Q: What does transition-state theory on HSE06-D3(BJ)//r2SCAN+rVV10 give for the reaction O-Fe(iPr-amd)* + H2S → O-Fe(SH)* + HiPr-amd (co-reactant's ligand exchange; following O-H* + Fe(iPr-amd)2 → O-Fe(iPr-amd)* + HiPr-amd; the grafted Fe is bonded to one O and one OH of the surface; iPr-amd = N,N'-diisopropylacetamidinato) on α-cristobalite SiO₂(101) with single silanols (one OH per surface Si) at 4.9 per nm² (surface supercell of 1.63 nm²) (remark: r2SCAN+rVV10 missed its lab check on barriers; the products lie above the transition state)?
A: The log10 of the rate constant in s⁻¹ from the adsorbed state at 100 °C is 9.8, the log10 of the rate constant in s⁻¹ from the adsorbed state at 200 °C is 10.4, the log10 of the rate constant in s⁻¹ from the adsorbed state at 300 °C is 10.7 and the log10 of the rate constant in s⁻¹ from the adsorbed state at 400 °C is 10.9.